DFT results

compound & system & theory & remark & isotropic ²⁹Si hyperfine coupling a [MHz] & axial ²⁹Si hyperfine coupling b (A∥ = a + 2b) [MHz] \\
\hline
zinc-blende silicon carbide & W incorporated on the Si sublattice (W$_\text{Si}$), 3C polytype, charge +1, spin 1/2, about D2d symmetry, nucleus: Si with 4 C at 1.87 to 1.90 Å, 3.13 Å from the atom with the most spin, mean of 8 alike & PBEsol on HSE06 geometries & not a gapped ground state in this method; the isotropic part lacks core polarization & -39.0 & -2.38 \\
silicon & complex formed by a substitutional Sn impurity and a Cu interstitial defect (Sn$_\text{Si}$–Cu$_\text{i}$), charge 0, spin 1/2, about C2v symmetry, nucleus: Si with 4 Si at 2.35 to 2.36 Å, 4.8 Å from the atom with the most spin, mean of 2 alike & hybrid DFT (HSE06) & probably depends on the cell's size; the isotropic part lacks core polarization & -76.7 & -2.36 \\